{"formula": "Ni3Sn3Si", "sg": "Cm", "xc": "WC", "remark": "doubtful: it includes the strain energy of another functional's geometry", "formation energy [eV/atom]": -0.28}